Computed values

Q: What does r2SCAN+rVV10 give for yttrium-doped tetragonal ZrO$_{2}$ (P42/nmc), 6.25% of cation sites, with O vacancies on 1.56% (compensating) plus 3.12% (uncompensated) of O sites (cell and ions relaxed to zero stress, single Zr$_{30}$Y$_{2}$O$_{61}$ SQS cell)?
A: The Bader charge of Y (average) is 2.26 e, the Bader charge of Zr (average) is 2.62 e and the Bader charge of O (average) is -1.36 e.

Q: What does ωB97X-D3(BJ) give for the reactant complex of the gas-phase reaction MoCl5 + Si(NH2)(OSiH3)3 → Mo(NH2)Cl4 + SiCl(OSiH3)3 (doublet; second reactant: a molecular model of an amino group on oxide; surface modeled: silicon oxynitride)?
A: The d(Si–Cl) for the bond formed by the reaction is 3.39 Å and the Mayer bond order of the new Si–Cl bond made by the reaction is 0.07.

Task: estimate the one-shot HSE06 on r2SCAN+rVV10 orbitals and geometries result for a free-standing θ-Al$_{2}$O$_{3}$(100) slab (C2/m) with 6 cation layers (11.8 × 2.9 × 5.6 Å cell setting, 2×1 lateral supercell, uptake of 1 H$_{2}$O per 33 Å² of each surface) (remark: not checked against measurements; sensitive to the arrangement of H).
Answer: change in ionization potential relative to the bare film (from the bulk VBM, averaged over both surfaces) -1.27 eV

Q: What does r²SCAN give for an O atom (of a hydroxyl; neighbours Zn at 2.13 Å (which has 4 O), In at 2.19 Å (6 O), In at 2.20 Å (6 O); H at 1.010 Å; 1.01 Å from the defect) at interstitial H (charge +1; as a hydroxyl; nearest metals Zn at 2.4 Å, Zn at 2.6 Å, In at 2.6 Å, In at 2.8 Å and In at 3.0 Å) in amorphous indium zinc oxide with an atomic In:Zn ratio of 1:1 (remark: not checked against measurements; a learned potential made the glass; without the cell's charged background, about 0.2 eV higher per unit of positive charge; with the core hole its sign may differ)?
A: The initial-state O 1s core-level binding energy shift relative to the O average in the defect-free film is 0.73 eV and the initial-state chemical shift of the O 1s XPS binding energy from the same atom's defect-free value is 0.81 eV.

Task: estimate the r2SCAN-D4//ωB97X-D3(BJ) result for gaseous W(O)Me2 (name: dimethyloxotungsten) (remark: not checked against measurements).
Answer: VDE (anion) 1.01 eV

Q: What does r2SCAN-D4//PBE0-D3(BJ) give for the gas-phase reaction In(OiPr)3 + NH3 → In(NH2)(OiPr)2 + iPrOH (remark: not checked against measurements)?
A: The enthalpy of reaction at 298 K is 31.2 kJ/mol.

Q: What does ωB97X-D3(BJ) give for gaseous Zr(NMe2)2(OH) (name: bis(dimethylamido)(hydroxo)zirconium)?
A: The distance from central Zr to ligand N is 2.042 Å, the Zr–O interatomic distance is 1.952 Å, the N–Zr–N valence angle is 122 deg, the smallest N–Zr–O valence angle is 115 deg and the maximum N-Zr-O angle is 123 deg.

Task: estimate the r²SCAN result for Pca2₁ ZrO$_{2}$ with 6.25% Sr on cation sites and compensating vacancies on 3.12% of O sites, dopants filling adjacent cation planes perpendicular to the b axis in turn (σ = 0, Zr$_{30}$Sr$_{2}$O$_{62}$ simulation cell, monodomain, direction 1 = longest axis, direction 3 = +P defined from the fluorite structure) (remark: not checked against measurements).
Answer: elastic stiffness coefficient c44 (Voigt notation) 80 GPa, elastic stiffness coefficient c55 (Voigt notation) 63 GPa and elastic stiffness coefficient c66 (Voigt notation) 95 GPa

Q: What does r2SCAN+rVV10 give for wurtzite Al$_{0.75}$Sc$_{0.25}$N:Hf with 18.8% cation-site substitution and 6.25% of cation sites vacant for charge compensation (cell and ions relaxed to zero stress, single Al$_{24}$Sc$_{12}$Hf$_{9}$N$_{48}$ SQS cell)?
A: The cell volume per cation is 23.46 Å³, the c/a is 1.348 and the average internal structural parameter u is 0.4531.

Q: What does r2SCAN+rVV10//rev-vdW-DF2 give for the reaction MoO2Cl2* → MoOCl2* + O* on Mo(110) precovered with 7.1 NH per nm² (1.12 nm² cell) (remark: the same calculation in rev-vdW-DF2 missed its lab check on clean surfaces' barriers; the layer rearranges into a higher form than its reference, and a lower one may exist; an adsorbed state may be short-lived; it may split as it lands; the layer has a lower arrangement that the search missed; the search may have missed a lower arrangement of the layer)?
A: The E$_{TS}$ − E$_{IS}$, with the adsorbed reactant as initial state is 0.44 eV.

Task: estimate the r²SCAN result for an In atom (bonded to 5 O; 3.93 Å from the defect) at an O vacancy (charge +2; the missing O was bonded to 2 In and 1 Zn; nearest metals Zn at 2.0 Å, In at 2.5 Å, In at 2.6 Å, Zn at 2.8 Å and Zn at 3.0 Å) in amorphous InGaZnO4 (cooled at 270 K/ps) (remark: not checked against measurements; a learned potential made the glass; includes a lasting rearrangement of the glass; without the cell's charged background, about 0.2 eV higher per unit of positive charge; with the core hole its sign may differ).
Answer: initial-state In 1s core-level binding energy shift relative to the In average in the defect-free film 0.19 eV and initial-state chemical shift of the In 1s XPS binding energy from the same atom's defect-free value 0.04 eV

Task: estimate the rev-vdW-DF2//r2SCAN+rVV10 result for the reaction Ta(NtBu)(NMe2)3 → C10H26N4Ta* + H* (by C-H scission; Ta(NtBu)(NMe2)3 = (tert-butylimido)tris(dimethylamido)tantalum) at a full inhibitor layer of butanethiol (bound by BuSH → C4H9* + S* + ½ H2; 2.7 per nm²), less one molecule per cell, on clean W(110) (1.48 nm² surface unit cell) (remark: not checked against measurements; the inhibitors move aside, over an unknown barrier).
Answer: reaction energy with the products still adsorbed, referenced to the separated reactants -1.44 eV

Task: estimate the r2SCAN+rVV10 result for an isolated Ru adatom on Ir(111) under 3% biaxial tensile strain (remark: this method missed its lab check on metal adatoms; the program warned about an electronic state; functionals disagree on its spin).
Answer: ΔE$_{ads}$ from the free atom (negative = exothermic) -5.385 eV

Q: What does PBEsol + Boltzmann transport with a constant mean free path give for SrBi3 [Pm-3m] (r2SCAN structure) (remark: the same calculation in r2SCAN missed its lab check; without dispersion, so weakly bound layers or chains may lie too far apart)?
A: The Hall carrier concentration n$_{H}$ at 295 K (from the magnitude of the mean R$_{H}$) is 4.28 ×10²² cm⁻³ and the μ$_{Hall}$/ℓ (T = 295 K, MFP ℓ in nm) is 1.11 cm²/Vs.

Task: estimate the HSE06 (relaxed in HSE06) + transition-state theory with r2SCAN prefactors result for a-Ga-Zn-O (Ga:Zn = 1:2) containing an H_i defect (average of all samples) (remark: a learned potential made the glass; the activation energy is too high, to judge by measurements).
Answer: log10 of the defect diffusion coefficient in cm²/s at 100 °C, with the Fermi level at the CBM and trapping at charge -1 -19.4, log10 of the defect diffusion coefficient in cm²/s at 200 °C, with the Fermi level at the CBM and trapping at charge -1 -15.6, log10 of the defect diffusion coefficient in cm²/s at 300 °C, with the Fermi level at the CBM and trapping at charge -1 -13.1 and log10 of the defect diffusion coefficient in cm²/s at 400 °C, with the Fermi level at the CBM and trapping at charge -1 -11.4

Task: estimate the ωB97M-V//r2SCAN+rVV10 result for (cyclopentadienyl)trimethoxohafnium adsorbed on hydroxylated m-ZrO$_{2}$($\bar{1}$11) with 4.5 bridging OH/nm² (1.33 nm² surface unit cell) (remark: not checked against measurements; includes a rearrangement of the surface).
Answer: molecular adsorption energy (negative if bound) -3.74 eV

Q: What does r2SCAN+rVV10 give for SiMe3F adsorbed on Si(100)-(2×1), with one H on each dimer atom (molecularly adsorbed at 0.85 per nm²)?
A: The energy cost of deforming the surface to its adsorbed geometry is 0.01 eV, the deformation energy of the adsorbate is 0.01 eV, the adsorbate-slab interaction energy, excluding deformation energies is -0.35 eV and the nonlocal correlation contribution to the adsorption energy (dispersion) is -0.25 eV.

Task: estimate the PBEsol ΔSCF on HSE06 geometries result for an N atom (bonded to 1 B at 1.53 Å and 2 Si at 1.70 to 1.72 Å; bonded to the added B; 2.1 Å into the amorphous Si4O5N2 from the interface) at a Si dangling bond (backed by two N and one O) with B in place of the Si (charge 0; 1.6 Å into the amorphous Si4O5N2 from the interface) in a stack of Si$_{4}$O$_{5}$N$_{2}$/Si(001) (remark: atoms' shifts narrowly missed their lab check; one small model of the interface).
Answer: N 1s binding energy shift relative to the average inside the defect-free amorphous Si$_{4}$O$_{5}$N$_{2}$ -0.17 eV, N 1s ΔBE (initial-state part, ref. mean BE inside a-Si$_{4}$O$_{5}$N$_{2}$ without the defect) 0.09 eV and core-hole screening part of the nitrogen 1s XPS peak shift from the mean position inside the defect-free amorphous Si$_{4}$O$_{5}$N$_{2}$ layer -0.26 eV

Task: estimate the HSE06 result for a Co-on-Y substitution (CoY) in YAl$_{3}$N$_{4}$ [Cm] (ordered alloy) (remark: this method missed its lab check on levels).
Answer: ZPL (h⁺ capture at q = -1) 1.94 eV, E$_{rel}$ (h⁺ capture at q = -1) 0.62 eV, mean energy of the phonons coupled to hole capture by a centre of charge -1 82 meV, Huang–Rhys factor (lower bound) for hole capture in the -1 charge state 7.6, classical hole capture barrier (q = -1) 0.69 eV and luminescence peak if a centre of charge -1 captures a hole radiatively 1.31 eV

Task: estimate the HSE06 result for Y on Al's site in wurtzite AlN [P63mc] (remark: this charge state isn't settled).
Answer: nearest-neighbour Y–N distance, charge state 0 2.15 Å and displacement of Y from the lattice site in charge state 0 0.06 Å

Q: What does r2SCAN+rVV10 give for an I atom (bonded to Si of the surface) of intact adsorbed SiH2I2 on clean NiSi(010) slab (Miller indices referred to the Pnma cell with b shortest) (adsorbed at an areal density of 0.89/nm²) (remark: the thin slab distorts; the surface is metastable, as it has a lower form; partly dissociated, with a bond stretched by over 18%; at best metastable, as a reacted form is lower)?
A: The I–Si(surf) bond length is 2.62 Å and the vertical distance above the highest heavy atom of the adsorbate-free surface is 2.4 Å.

Task: estimate the r²SCAN result for a Cr-on-Hf substitution (CrHf) in monoclinic hafnium(IV) oxide [P2$_{1}$/c] (spin state with total moment 1 μB for defect charge +1 and 2 μB for defect charge 0) (remark: from an extrapolated curve; such values missed their lab check).
Answer: Franck–Condon relaxation energy in charge state +1 after a vertical transition from charge state 0 0.81 eV and Huang–Rhys factor in charge state +1, starting from the geometry of charge state 0 22

Q: What does ωB97M-V//ωB97X-D3(BJ) give for the gas-phase dissociation HfBr(NMe2)2 → HfBr(NMe2) + NMe2 (remark: not checked against measurements; the spin-orbit correction may lower a closed shell slightly too much)?
A: The bond dissociation energy at 0 K is 3.82 eV.

Task: estimate the r2SCAN+rVV10 result for Sr,W-codoped polar orthorhombic ZrO$_{2}$ (Pca2₁) with 3.12% Sr and 3.12% W on the cation sites (cell and ions relaxed to zero stress, single Zr$_{30}$SrWO$_{64}$ SQS cell) (remark: not checked against measurements).
Answer: bulk modulus K (VRH) 194 GPa and isotropic aggregate shear modulus, (G$_{V}$ + G$_{R}$)/2 102 GPa

Task: estimate the transition-state theory on optB88-vdW//r2SCAN+rVV10 result for the reaction O-H* + Ir(acac)3 → O-Ir(acac)2* + Hacac (Ir(acac)3 = tris(acetylacetonato)iridium) at a full inhibitor layer of (dimethylamino)trimethylsilane (bound by SiMe3(NMe2) + H* → SiC3H9* + C2H7N; 2.8 per nm²) on a-SiO$_{2}$ with an OH site density of 4.1 sites/nm² (surface cell area 1.45 nm², p = 10 Pa) (remark: not checked against measurements; crowded by its periodic images; from a constrained structure, not a true saddle; one patch of a glass that a learned potential made; the slab has a lower form; with estimated vibrations).
Answer: Arrhenius activation energy of the reaction from the adsorbed state at 250 °C 4.77 eV and base-10 logarithm of the unimolecular rate constant from the adsorbed state in s⁻¹ at 250 °C -35.5

Q: What does ωB97M-V/SMD//B3LYP-D4 with no outer waters give for [IrCl4(H2O)2] dissolved in water (octahedral, S = 1/2)?
A: The net atomic charge of iridium from intrinsic atomic orbitals is 1.29 e, the average intrinsic atomic orbital (IAO) charge per Cl ligand is -0.43 e, the average IAO charge per water ligand is 0.22 e, the max q$_{IAO}$(H) is 0.452 e and the spin population ρ$_{s}$(Ir) is 0.74.

Task: estimate the r²SCAN result for an O atom (bonded to 3 In and 1 Zn; 3.82 Å from the defect) at interstitial H (charge +1; as a hydroxyl; nearest metals Zn at 2.2 Å, Zn at 2.3 Å, In at 2.7 Å, In at 2.7 Å and In at 2.8 Å) in amorphous mixed oxide of indium, gallium and zinc in the atomic proportions 4:1:1 (remark: such values missed their lab check; a learned potential made the glass; includes a lasting rearrangement of the glass).
Answer: ¹⁷O QCC (C_Q) 3.88 MHz and quadrupolar asymmetry 0.24

Q: What does transition-state theory on optB88-vdW//r2SCAN+rVV10 give for aniline adsorbed on clean Pt(111) (1.07 nm² surface unit cell) (remark: not checked against measurements; its electronic state is in doubt)?
A: The Arrhenius desorption activation energy of the intact molecule at 250 °C is 1.95 eV, the base-10 logarithm of the rate constant for desorption of the intact molecule in s⁻¹ at 150 °C is -3.5, the base-10 logarithm of the rate constant for desorption of the intact molecule in s⁻¹ at 250 °C is 0.9, the base-10 logarithm of the rate constant for desorption of the intact molecule in s⁻¹ at 350 °C is 3.9 and the base-10 logarithm of the rate constant for desorption of the intact molecule in s⁻¹ at 450 °C is 6.1.

Task: estimate the PBE0-D3(BJ)//ωB97X-D3(BJ) result for the gas-phase dissociative ionization e⁻ + MoCl6 → MoCl5⁺ + Cl + 2 e⁻ (remark: not checked against measurements).
Answer: thermodynamic threshold (T = 0 K) 10.48 eV

Q: What does LAK on r2SCAN geometries give for an In atom (bonded to 5 O; to 6 O without the defect; 2.67 Å from the defect) at an O vacancy (charge +2; the missing O was bonded to 3 In and 1 Zn; nearest metals Zn at 1.7 Å, In at 2.6 Å, In at 2.7 Å, In at 2.8 Å and Zn at 3.2 Å) in amorphous indium zinc oxide with an atomic In:Zn ratio of 1:3 (remark: such values missed their lab check, which had only other elements; a learned potential made the glass; includes a lasting rearrangement of the glass)?
A: The C_Q(¹¹⁵In) is 171 MHz.

Task: estimate the r2SCAN on HSE06 geometries result for interstitial Fe (Fe$_{\mathrm{i}}$) in beta-trisilicon tetranitride (charge -2, spin 1, about Cs symmetry, nucleus: N with 3 Si at 1.70 to 1.89 Å and 1 Fe at 2.37 Å, 2.37 Å from the atom with the most spin, mean of 2 alike) (remark: in a test radical the isotropic part was over 25% off the all-electron value).
Answer: isotropic ¹⁴N hfcc 3.57 MHz and b(¹⁴N) in A∥ = a + 2b 1.49 MHz

Task: estimate the harmonic transition-state theory on optB88-vdW//rev-vdW-DF2 result for CCCC* → CCC* + C* on Ru(10$\bar{1}$5) (remark: the same calculation in rev-vdW-DF2 missed its lab check on barriers).
Answer: decadic logarithm of the forward rate coefficient in s⁻¹ at 200 °C 2.2, decadic logarithm of the forward rate coefficient in s⁻¹ at 300 °C 4.1, decadic logarithm of the forward rate coefficient in s⁻¹ at 400 °C 5.5 and log10 of the reverse rate coefficient in s⁻¹ per surface site at 300 °C, for unit coverages of the reacting species 2.8